Simulation summary

hexagonal carborundum (P6₃mc), Al_i at the 30° C-core Shockley partial in the basal plane, 4H polytype, Burgers vector 1/3⟨1-100⟩, line along ⟨11-20⟩, glide plane (0001), core structure: glide set, with its core atoms paired along the line, one defect per 12.3 Å of line
functional: r2SCAN
remark: not checked against measurements
core-site defect level (+1/-1) above bulk E_v: 1.52 eV
Fermi level above the bulk VBM at which the defect in the bulk changes between charge states +3 and +1: 1.76 eV

cubic hafnium(IV) carbide (Fm3̄m), vacancy-assisted Au migration, substituting for Hf, as a complex with a vacant Hf site
functional: PBEsol on r2SCAN geometries
remark: the same calculation in r2SCAN missed its lab check; an upper bound; a lower path may be missing
Q at fixed vacancy concentration: 1.61 eV

VSi2 (P6222), N trapped at a vacancy of Si, N next to 1 Si and 3 V, including the vacancy's formation, N taken from NH3 with release of H2, removed Si referred to the pure element
functional: RPBE on rescaled r2SCAN geometries
remark: not checked against measurements
energy of solution ΔE_sol (ZPE not included): 3.65 eV
ZPE-corrected solution energy (ZPE from r2SCAN): 3.23 eV

cubic AlGa₃P₄ (P4̄3m), Re substitutional on Al (Re_Al), chemically ordered alloy
functional: HSE06
remark: spin-orbit coupling matters here, and is left out; less sure for a partly filled d or f shell; a charge may not be stable
ε(+2/+1) − E_v: 0.05 eV
E_c − ε(+2/+1): 2.23 eV

tetragonal Ti₂CN (I4₁/amd), vacancy-assisted Ge migration, ordered-alloy cell, substitutional defect at Ti as a complex with a Ti monovacancy
functional: RPBE on r2SCAN geometries
remark: not checked against measurements; activation energies built on it missed their lab check
3D migration barrier: 3.64 eV
highest transition-state energy among the impurity hops, referenced to the ground-state impurity–vacancy complex: 1.68 eV

amorphous In-Ga-Zn oxide (In:Ga:Zn = 2:1:1), O atom (bonded to 4 In; to 3 In without the defect; 2.67 Å from the defect) at interstitial H (charge -1; as H on metal; nearest metals In at 1.8 Å, In at 2.1 Å, In at 2.8 Å, Ga at 3.1 Å and In at 3.2 Å)
functional: LAK on r2SCAN geometries
remark: such values missed their lab check; a learned potential made the glass; usually not the lowest form at this charge
C_Q(¹⁷O): 1.15 MHz

supported Pt_5 cluster on bare TiC(100), most stable structure that is 3D or stands on the surface
functional: r2SCAN+rVV10
d_min(Pt-Pt) in the cluster: 2.66 angstrom
d_min(C_surf): 1.94 angstrom
Q_Bader of the cluster: -1.45 e
m_s of the cluster (Hirshfeld, net): 0.0 μ_B
cluster–substrate binding energy excluding the relaxation of the detached cluster (positive = bound): 13.04 eV

amorphous In-Ga-O with In:Ga = 1:2, In atom (bonded to 5 O; 2.52 Å from the defect) at an O vacancy holding two H (charge +2; as one H on metal and a hydroxyl; the missing O was bonded to 2 In and 1 Ga; nearest metals Ga at 1.9 Å, In at 2.7 Å, Ga at 3.0 Å, Ga at 3.2 Å and In at 3.4 Å)
functional: LAK on r2SCAN geometries
remark: such values missed their lab check, which had only other elements; a learned potential made the glass
¹¹⁵In C_Q: -160 MHz